Computed values

Within r2SCAN+rVV10, R-3m Y2C(10-14) on R-3c ScBO3(10-14) (remark: this method failed a lab check: work of separation) is found to have a work of separation of 1.45 J/m².